formula; system; functional; remark; quadrupole coupling C_Q of ¹⁷O [MHz]
amorphous InGaZnO4 with a low mass density of 4.75 g cm⁻³; "O atom (bonded to 1 In, 1 Ga and 1 Zn; 2.67 Å from the defect) at an O vacancy (charge 0; the missing O was bonded to 1 In and 2 Ga; nearest metals Ga at 1.5 Å, In at 1.9 Å, Ga at 2.7 Å, Zn at 3.2 Å and Zn at 3.3 Å)"; HSE06 on r2SCAN geometries; "such values missed their lab check; a learned potential made the glass"; 3.74